We ran ωB97X-D3(BJ) on the exchange reaction Ga(C2H5)3(g) + GeH4(g) → GaH(C2H5)2(g) + GeH3CH2CH3(g) and found that its r(Ga–H) for the bond formed in the first product is 1.58 Å, its Mayer bond index for the Ga-H bond formed in the first product is 0.95, its Hirshfeld charge q(Ga) in the first product is 0.46 e, its length of the newly formed Ge–C bond in the second product is 1.95 Å, its BO_Mayer(Ge–C) of the new bond in product 2 is 1.02 and its q_Hirshfeld(Ge) in product 2 is 0.27 e.